* CdSc4Sb4Se in R3m: PET-MAD-S 1.6 (machine-learned potential) elastic constant C44 6.09 GPa, Poisson's ratio (Hill average) 0.421, longitudinal speed of sound in a polycrystal 3.715 km/s, transverse speed of sound in a polycrystal 1.374 km/s, elastic Debye temperature 142.7 K
* Zr2Te in Cmcm, under biaxial strain of +1.5% in the (010) plane: MACE-MPA-0 (machine-learned potential) energy relative to the unstrained cell 4.921 meV/atom, mean in-plane stress, positive in tension 2.345 GPa
* RuCoAl2 in P4/mmm: HLE17 density of states within about 0.2 eV of the Fermi level 0.367 states/eV per atom, mean Fermi velocity 5.937 10⁵ m/s
* MgZrZn in P4/nmm, under +3% shear between [100] and [001]: PET-MAD-S 1.6 (machine-learned potential) energy relative to the unstrained cell 3.135 meV/atom, shear stress 1.700 GPa
* NpBr4 in I41/amd, under biaxial strain of +0.75% in the (100) plane: optB86b-vdW+U+SOC net moment 0.40 μB/atom
* InAuAs2 in C2/m, (001) plane strained biaxially by +1.6%, remaining dimensions unchanged: PET-OMat-S (machine-learned potential) energy relative to the unstrained cell 4.867 meV/atom, mean in-plane stress, positive in tension 2.009 GPa
* Zr2NbSi2 in P4/mbm, -3.6% [110] uniaxial strain: MACE-MPA-0 (machine-learned potential) energy relative to the unstrained cell 18.10 meV/atom, uniaxial stress, positive in tension -9.055 GPa
* SrBiO3 in P21/c, -1.5% biaxial strain in the (010) plane: r²SCAN (remark: doubtful) hole mass (harmonic mean over directions) 0.902 m_e